At the HSE06 level, a freestanding sheet of gallium(II) selenide shows an electron affinity of 3.39 eV.